Within HSE06 hybrid DFT, La5N4F (Immm) is found to have a computed band gap of 0.00 eV.
LaCu3Al2 (Cmcm) was studied in r2SCAN meta-GGA, where its states at the Fermi level per eV per atom of its element (La 5d) equals 0.86, its states at the Fermi level per eV per atom of its element (La 4f) equals 0.092, its states at the Fermi level per eV per atom of its element (Cu 3d) equals 0.096 and its states at the Fermi level per eV per atom of its element (Al 3p) equals 0.41.
BaSnBr6 (C2/m) was studied in r2SCAN+rVV10, where its electron density of states mass equals 0.29 m_e, its effective density of conduction states at 300 K equals 3.9e+18 per cm³, its distance to the next conduction band equals 3.90 eV, its hole mass equals 1.4 m_e, its hole density of states mass equals 1.6 m_e and its effective density of valence states at 300 K equals 5.2e+19 per cm³.
Within r2SCAN+rVV10, SrAlAs (Pnma) is found to have a bulk modulus of 52 GPa.